Simulation summary

| compound | case | method | remark | net W growth per cycle at 200 °C [atoms/nm²] |
|---|---|---|---|---|
| thermal atomic layer deposition of W on W(110) from WOCl₄ and CH₃CH(CH₃)OH, with WOCl₄ dosed first | doses: 10 Pa for 2 s then 100 Pa for 10 s, with 5 s purges | a mean-field microkinetic model on optB88-vdW//rev-vdW-DF2 (worse than guessing on published processes) | this model missed its lab check; no growth of W, with solid WCl3 favoured; that may be false, as this functional puts deposition too far uphill | 0.00 |